Simulation summary

With HSE06, we obtain for Ba2ZnF6 in P-3m1 a computed band gap of 8.1 eV.
Calculations on trigonal SnPb5Te6 in P-3m1, trigonal with PBEsol (remark: without LO-TO splitting) yield a highest optical phonon frequency at Γ of 126 cm⁻¹.